layered hexagonal phase of ZnO with a beryllium cation fraction of 25%, constrained to stay flat (on a wurtzite-phase (0001) template at -2% epitaxial strain, single quasirandom Zn36Be12O48 supercell) was studied in HSE06 on r²SCAN+rVV10 geometries (remark: this method missed its lab check), where its calculated band gap Eg (counting any defect levels) equals 3.3 eV. Within r²SCAN on r²SCAN+rVV10 geometries, a C atom (in CH3; bonded to 3 H, and to Si of the surface; one of 2 alike) of reacted AlMe2(OiPr) (split into Al (on N), 2 × CH3 (on Si) and C3H7O (on Si)) on clean β-Si3N4(0001) surface (surface concentration Γ = 0.67 nm⁻²) (remark: the surface is metastable, as it has a lower form; other products may be lower) is found to have an initial-state Bader charge of C (no core hole) of -0.72 e, a Bader charge on core-ionised C, counting the hole's positive charge of -1.40 e and a screening electrons gained by the adsorbate with the core hole (Bader count, which overstates charge transfer) of 0.25. The ligand transfer F* + Sn(acac)2 → acac* + SnF(acac), which hands acac to a top Ca atom (originally bonded to 7 F) on CaF2(111) (1.52 nm² surface cell) was studied in transition-state theory on ωB97M-V//r²SCAN+rVV10 (remark: r2SCAN+rVV10 missed its lab check on barriers; a higher saddle may lie on the way; a lower path may exist; the products lie above the transition state), where its log10 of the rate constant (s⁻¹) from the adsorbed state at 150 °C equals 2.8, its log10 of the rate constant (s⁻¹) from the adsorbed state at 250 °C equals 4.7 and its log10 of the rate constant (s⁻¹) from the adsorbed state at 350 °C equals 5.9. the reactant complex of the gas-phase protolysis WH2Cp2 + HBr → WHCp2Br + H2 (singlet) was studied in PBE0-D3(BJ)//ωB97X-D3(BJ) (remark: not checked against measurements), where its relative enthalpy at 298 K (vs. separated reactants) equals -41.3 kJ mol⁻¹. Within transition-state theory with Eckart tunneling on CCSD(T)//ωB97X-D3(BJ), the gas-phase reaction SiI3CH3 + HI → SiI4 + CH4 (remark: the same calculation in ωB97M-V missed its lab check on rates; its basis overbinds saddles with such heavy atoms, so the barrier is probably too low) is found to have a log₁₀ of the rate coefficient in cm³ molecule⁻¹ s⁻¹ at 100 °C in the high-pressure limit of -44.9, a log₁₀ of the rate coefficient in cm³ molecule⁻¹ s⁻¹ at 200 °C in the high-pressure limit of -38.3, a log₁₀ of the rate coefficient in cm³ molecule⁻¹ s⁻¹ at 300 °C in the high-pressure limit of -34.0 and a log₁₀ of the rate coefficient in cm³ molecule⁻¹ s⁻¹ at 400 °C in the high-pressure limit of -31.0. Within PBEsol on HSE06 geometries, the complex formed by antisite Si on the C sublattice and substitutional vanadium on the Si site in 4H-SiC (4H polytype, charge +2, spin 1/2, on the hexagonal site of C and the hexagonal site of Si, about Cs symmetry, nucleus: Si with 4 C at 1.86 to 1.93 Å and 1 V at 2.64 Å, 2.64 Å from the atom with the most spin) (remark: the isotropic part lacks core polarization) is found to have an isotropic HFCC of ²⁹Si of -9.02 MHz and an anisotropic ²⁹Si hyperfine constant b (A∥ = a + 2b) of 0.26 MHz. Within r2SCAN meta-GGA, C on Si's site with added H near the interface of pseudomorphic Si0.75Ge0.25 on Si(001) (3.4 Å deep in Si0.75Ge0.25, measured from interface 1) (remark: one site in one model; this method missed its lab check) is found to have a d(C-H), q = 0 of 1.121 Å, a carbon–hydrogen harmonic stretching wavenumber, charge state 0 of 2554 cm⁻¹, a fundamental C-H stretch frequency (anharmonic), charge state 0 of 2183 cm⁻¹, a harmonic C–²H stretching frequency, charge state 0 of 1875 cm⁻¹ and a C-D local vibrational mode (LVM) frequency with anharmonic correction, charge state 0 of 1687 cm⁻¹. Within RPBE, a single Sb adatom at an A step (with a square microfacet) of Pd(111) (remark: the slab's magnetism may be an artefact) is found to have a step-foot site energy referenced to the terrace of -0.821 eV. Within LC-ωPBE-D3(BJ)/SMD//B3LYP-D4, the aqueous cleavage of the Ga-N bond of Ga(NH2)2(NH3)-NHGa(NH2)2(NH3) (a cluster model of GaN) by H3PO4 (3 further explicit waters, etchant at 1 mol/L, a path on which the metal first binds the new group) (remark: this method missed its lab check; the change with temperature is unreliable; the metal has fewer neighbors than in many solids, so may react far more easily than its film; the metal may hold too few waters; ωB97M-V's barriers on metals are below measured ones; forms with a further bridge, which can be much lower, were left out) is found to have a lg(k/s⁻¹) per bond from Eyring theory at 80 °C and c(etchant) = 1 mol/L of 6.7 and a lg(k/s⁻¹) per bond from Eyring theory at 160 °C and c(etchant) = 1 mol/L of 7.9. the reaction 12 CoSi2(s) + Co(Me-amd)2(g) → Si3N4(s) + 13 CoSi(s) + 8 SiC(s) + 9 H2(g) (Me-amd: N,N'-dimethylacetamidinate) was studied in rev-vdW-DF2 (remark: this method missed its lab check, putting depositions too far uphill), where its reaction Gibbs energy at 200 °C with all gaseous species at partial pressures of 1 bar equals -15.92 eV, its reaction Gibbs energy at 300 °C with all gaseous species at partial pressures of 1 bar equals -16.57 eV and its reaction Gibbs energy at 400 °C with all gaseous species at partial pressures of 1 bar equals -17.21 eV. Within r²SCAN+rVV10, the etch step PF3(g) → F (on 1 Ga) + PF2 (on 1 Ga and 1 N), with the surface's Ga-N formed, and Ga-N parted (PF3 breaking its P-F bond) on pristine GaN(10-10) (0.99 nm² surface cell) (remark: the saddle covers only a later part of the step) is found to have a ZPE correction to the transition-state energy relative to the separated reactants of 0.04 eV. Nb at the Pd site of monolayer PdSe2 in the pentagonal phase (free-standing) was studied in HSE06 hybrid DFT (remark: a charge is only barely stable), where its most stable charge state for EF at midgap equals 0.00 e, its most positive thermodynamically stable charge equals 1 e and its most negative thermodynamically stable charge equals -1 e. The band of the N-H stretch of NH bonded to N and two Rh (one mode per cell) at the reacting site after the step N2H4 → NHNH2* + H* (N2H4 dissociates at a bond to H) on pristine Rh(111) slab (cell area 1.0 nm²) was studied in rev-vdW-DF2 (remark: the product may have lower forms), where its ⟨d⟩ of the stretching bonds equals 1.029 Å. The Zn(Y) defect in bixbyite Y2O3 (6-fold O-coordinated Y site, mean distance 2.28 Å, total magnetic moment 1 μB for q = 0 and 0 μB for q = -1) was studied in r2SCAN meta-GGA (remark: the same atoms are lower as another defect; this method missed its lab check), where its (0/-) charge transition level above the VBM equals 0.44 eV and its (0/-) charge transition level below the CBM equals 4.23 eV. An O atom (bonded to 2 In and 2 Ga; to 1 In and 2 Ga without the defect; 2.54 Å from the defect) at interstitial H (charge -1; as H on metal; nearest metals Ga at 1.5 Å, Ga at 2.5 Å, Ga at 2.7 Å, In at 2.9 Å and In at 3.2 Å) in amorphous In-Ga-Zn-O (In:Ga:Zn = 2:3:1) was studied in r2SCAN meta-GGA (remark: not checked against measurements; a learned potential made the glass; usually not the lowest form at this charge; without the cell's charged background, about 0.2 eV higher per unit of positive charge; with the core hole its sign may differ), where its initial-state ΔBE(O 1s) vs. the O mean in the defect-free film equals -0.13 eV and its defect-induced initial-state shift in the O 1s binding energy of the same atom equals -0.23 eV. Within rev-vdW-DF2, N absorbed interstitially just under the Si-terminated PtSi(011) surface (b<a<c axes, N at 1.3 atoms per nm², lowest-energy site in the 0–2.37 Å depth range) (remark: a whole plane shifted sideways, so it may depend on the slab's size) is found to have a h_N above the clean-surface top atomic plane of -3.11 Å, a N–Si nearest-neighbour distance of 1.78 Å, a N–Pt nearest-neighbour distance of 2.14 Å and a Bader charge on N of -1.99 e. Within DFT (PBEsol), He_i at the 1/2⟨110⟩ 60° dislocation in Au (space group #225) (1/2⟨110⟩(111) slip system, dislocation line along ⟨110⟩, one defect every 8.7 Å along the dislocation) is found to have a nearest-neighbor distance of He in the bulk of 2.14 Å and a q_Löwdin(He), bulk of 0.04 e. Within binary-encounter-Bethe (BEB) theory on Hartree-Fock orbitals with an ωB97M-V threshold, gaseous Zr(OMe)4(OMe2) (name: (dimethyl ether)tetramethoxozirconium) (remark: not checked against measurements) is found to have a Maxwellian-averaged ionization rate coefficient at an electron temperature of 2 eV of 5.1e-16 m³/s, a Maxwellian-averaged ionization rate coefficient at an electron temperature of 3 eV of 4.3e-15 m³/s, a Maxwellian-averaged ionization rate coefficient at an electron temperature of 5 eV of 3e-14 m³/s and a Maxwellian-averaged ionization rate coefficient at an electron temperature of 10 eV of 1.7e-13 m³/s. Within r2SCAN meta-GGA, an O atom (bonded to 1 In, 1 Ga and 1 Zn; 2.47 Å from the defect) at an O vacancy with one H 2.9 Å away (charge -1; as H on metal; the missing O was bonded to 2 In, 1 Ga and 1 Zn; the metals nearest to the vacant site are Ga at 1.6 Å, In at 1.9 Å, Zn at 2.3 Å, In at 2.3 Å and Zn at 3.0 Å) in amorphous In-Ga-Zn oxide (In:Ga:Zn = 2:1:1) (remark: such values missed their lab check; a learned potential made the glass; it may ionize in a larger cell; metals trap two of the electrons, and in HSE06 such forms are almost never as stable as charge +1) is found to have a ¹⁷O C_Q of 5.73 MHz and an asymmetry parameter η of the electric field gradient tensor of 0.51. The reaction Hf-O + H2 → Hf-H + H-O of one molecule with one Hf-O bond in amorphous phase of Hf2Si2O5N2 (for one typical 2.11 Å bond joining the target Hf (neighbors: 4 O, 2 N) to the leaving O (neighbors: 1 Si, 2 Hf, angles to this bond 97° and 100°)) was studied in PBE0-D3(BJ) on r²SCAN+rVV10 geometries (remark: a learned potential made the glass; the search may have missed a lower form), where its calculated product-state energy gap of the cell at the Gamma point equals 5.12 eV. Within r2SCAN meta-GGA, the (210) face of LiF (space group #225) (slab thickness 16.1 Å, cut between planes spaced 0.89 Å, both surfaces terminated by Li and F together, 3.99 Å × 8.92 Å reconstructed cell) (remark: may be a surface state) is found to have an E_vac − E_HOMO of 8.14 eV. Within rev-vdW-DF2 on r²SCAN+rVV10 geometries, the reaction Se-Se + HCl → Se-Cl + H-Se of one molecule with one Se-Se bond in amorphous As2Se3 (mean over 2 typical bonds) (remark: barely checked against measurements; a learned potential made the glass; probably about 0.2 eV too low, to judge by coupled cluster on molecules; many such bonds gave no path; at some sites a higher saddle may lie on the way) is found to have a ΔE‡ (relative to the separated gas molecule and glass) of 0.96 eV and a transition-state energy above the molecule's lowest state beside the bond of 1.22 eV. Al(Me-amd)(C2H5) adsorbed on Al/Cu-terminated θ-CuAl2(101) (Me-amd: N,N'-dimethylacetamidinate) was studied in RPBE//rev-vdW-DF2 (remark: the same calculation in rev-vdW-DF2 missed its lab check), where its formation energy relative to Al(s), CH4(g), NH3(g) and H2(g) equals 5.90 eV. a single Zr adatom on bare MgO(100) was studied in transition-state theory on r²SCAN+rVV10 (remark: this method missed its lab check on barriers; assumes that the spin changes freely along the path; functionals disagree on its spin), where its single-path hopping rate in the most favourable direction at 25 °C equals 22 s⁻¹, its single-path hopping rate in the most favourable direction at 100 °C equals 3500 s⁻¹, its single-path hopping rate in the most favourable direction at 250 °C equals 1.2e+06 s⁻¹ and its single-path hopping rate in the most favourable direction at 400 °C equals 2.9e+07 s⁻¹.